Q: What does PBE+D3(BJ) give for a neutral Bi vacancy in BiSbTe3 (C2/m) (30-atom cell)?
A: The mean radial displacement of the defect's first coordination shell (positive outward) is -0.011 Å and the max. displacement of host atoms is 0.452 Å.

Task: estimate the DFT (PBE) result for Pb2SSe (R-3m).
Answer: cell length a 4.319 Å, unit cell dimension c 21.16 Å, density ρ 7.658 g/cm³, average nearest-neighbor distance 3.035 Å and smallest interatomic separation 3.016 Å

Task: estimate the DFT-LDA result for InAlO3 (R3m, rhombohedral) (remark: doubtful: it includes the strain energy of another functional's geometry).
Answer: formation energy -2.55 eV per atom

Q: What does PBE+D3 give for InP (P4/nmm, tetragonal) (remark: doubtful: it includes the strain energy of another functional's geometry)?
A: The formation energy is 0.11 eV per atom.
In experiments on InP (sphalerite, F-43m), the formation enthalpy is -22 kcal/mol (298 K).